Simulation summary

- CuGaTeS (Cc), (001)-plane biaxial strain: +2%, cell clamped out of plane: GLLB-SC calculated smallest direct gap 1.225 eV